DFT results

When the (110) surface of Li4UO5 [I4/m] (18.9 Å film) is calculated with r2SCAN, the surface energy is 0.59 J/m².

When In₄Ga₄SiP₅Sb₂ [Cm] (close pair) is calculated with HSE06, the theoretical gap between filled and empty levels is 0.000 eV.

When an aluminum atom occupying a silicon lattice site (site 7 of 8) in RuCoNi₆Si₈ [Pm] (1 in 16) is calculated with PBEsol, the substitution energy is 0.25 eV.

When the (100) Cs₂Tl₃Cl₅ surface [C2/m] (20.0 Å film) is calculated with HISS, the theoretical smallest direct gap is 4.133 eV.

We ran optPBE-vdW on the (001) surface of La2BiTe [I41/amd] (9.7 Å film) (remark: doubtful) and found that its density of states within about 0.2 eV of the Fermi level is 0.491 states/eV per atom.

We ran optB86b-vdW on Pt substituting for Ir in Sc3Ir3Ge2Si [P31m] (1 in 9) and found that its density of states within about 0.4 eV of the Fermi level is 0.384 states/eV per atom.

When Sn substituting for Ga in GaAl3P2As2 [Cmm2] (1 in 4) is calculated with r2SCAN, the substitution energy is 1.84 eV.

We ran MACE-MPA-0 (machine-learned potential) on a neutral Te-on-Ti antisite (7-fold site) in Ti3VTe6 [R-3] (30-atom cell, from the pure elements) and found that its formation energy is 2.96 eV.

When an atomically thin sheet of BSe [P-3m1] (2 layers) is calculated with HSE06+D3 (remark: doubtful: the cell may not be fully relaxed), the theoretical smallest direct gap is 3.978 eV.

We ran HISS on a (10-10) film of ScZr2Zn6 (about 13 Å thick ({11-20} on the underlying hexagonal axes), with Li for the outermost Zn) and found that its work function is 4.18 eV.

When Nb₆MoRu [I4/mmm] is calculated with PBEsol, the volume is 16.6 Å³ per atom.

When ZrCrTa₂C₄ [C2/m] is calculated with r2SCAN, the theoretical band gap is 0.00 eV.